DFT results

When Y3Rh2Au3(10-10) (space group P-62m) (6.2 Å film) is calculated with HISS, the density of states within about 0.2 eV of the Fermi energy is 0.411 states/eV per atom.
When a (110) film of HfPdCu (about 7 Å thick, with Zn for the outermost Cu) is calculated with LDA, the density of states within about 0.2 eV of the Fermi energy is 0.648 states/eV per atom.
We ran r2SCAN on CoAuSn4(101) (space group P4/mmm) (3.7 Å film) (remark: doubtful) and found that its density of states within about 0.2 eV of the Fermi energy is 0.798 states/eV per atom.
When Zr8N3O2(110) (space group C2/m) (11.0 Å film) is calculated with PBEsol, the density of states within about 0.2 eV of the Fermi energy is 0.701 states/eV per atom.
When SnSi4C (space group Imm2) is calculated with PBEsol+D3, the density of states within about 0.2 eV of the Fermi energy is 0.176 states/eV per atom.
When SmCu2Sn2 (space group P4/nmm) is calculated with PBEsol, the density of states within about 0.2 eV of the Fermi energy is 2.474 states/eV per atom, the degree of spin polarisation around EF is 81.02 % and the maximum site-projected spin moment is 5.642 μ_B.
When Nb2W2Mo3(100) (space group C2/m) (14.9 Å film) is calculated with HSE03+SOC, the density of states within about 0.2 eV of the Fermi energy is 0.559 states/eV per atom.
When W3GeSi5 (space group I4mm) is calculated with HISS, the density of states within about 0.2 eV of the Fermi energy is 0.052 states/eV per atom.